First-principles data

At the r2SCAN+rVV10 level, C22H14Cl2F4N6O2Zn (C2) shows a N 2p electron count per atom (filled states) of 3.5, a DOS-weighted average of E − E_VBM over occupied N 2p states of -5.05 eV, a H 1s electron count per atom (filled states) of 0.6, a DOS-weighted average of E − E_VBM over occupied H 1s states of -6.32 eV, a Cl 3p electron count per atom (filled states) of 5.7 and a DOS-weighted average of E − E_VBM over occupied Cl 3p states of -1.43 eV. At the DFT (r2SCAN) level, the 119Sn Mössbauer effect in Sn4RhFe (I422) shows a Sn isomer shift relative to CaSnO3 or SnO2 of 2.16 mm/s. According to DFT (r2SCAN), Yb2Ru3Ga10 (P4/mbm) has an avg. Bader charge (Yb) of 1.39 e, an avg. Bader charge (Ru) of -0.87 e and an avg. Bader charge (Ga) of -0.02 e. At the r2SCAN+U level, Am3Mn4LaO12 (Pm) shows an ω_p of 0.35 eV, an rms Fermi velocity ⟨v_F²⟩^(1/2) of 1.10 ×10⁵ m/s, a ρ_0 × λ of 499 ×10⁻¹⁶ Ω m², a lowest plasma frequency ω_p of 0.23 eV, a maximum Drude plasma frequency of 0.51 eV and a ρλ along the most favorable axis of 280 ×10⁻¹⁶ Ω m².